DFT results

HfMo3Zr2C2N4 (space group Amm2) by DFT (r2SCAN) -> mean distance from Mo to its 6 nearest neighbours 2.237 Å
MoWO6 (space group P-1) by DFT-PBEsol -> mean distance from Mo to its 6 nearest neighbours 1.925 Å
orthorhombic Mo2WH3 (space group Cmcm) by DFT (r2SCAN) -> mean distance from Mo to its 6 nearest neighbours 2.059 Å
monoclinic Zn2MoWS8 (space group P2) by r2SCAN+rVV10 -> mean distance from Mo to its 6 nearest neighbours 2.393 Å, mean distance from W to its 6 nearest neighbours 2.385 Å
monoclinic VMoWS4 (space group Cm) by DFT (r2SCAN) (remark: not the ground state) -> mean distance from Mo to its 6 nearest neighbours 2.485 Å, mean distance from W to its 6 nearest neighbours 2.473 Å
monoclinic Hf2Mo2SSe5Te2 (space group Pm) by r2SCAN+rVV10 -> mean distance from Mo to its 6 nearest neighbours 2.604 Å, mean distance from Hf to its 6 nearest neighbours 2.687 Å